Compound & Case & Method & Remark & 0 K thermochemical limit for the reaction [eV] \\
\hline
gas-phase dissociative electron attachment e⁻ + NHSiMe3 → (CH3)3SiN + H⁻ & parent molecule: trimethylsilylaminyl radical & CCSD(T)//ωB97X-D3(BJ) & not checked against measurements & 3.36 \\
gas-phase dissociative ionization e⁻ + SiEt(NMe2) → Si(NMe2)⁺ + C2H5 + 2 e⁻ & - & r2SCAN-D4//ωB97X-D3(BJ) & not checked against measurements & 9.17 \\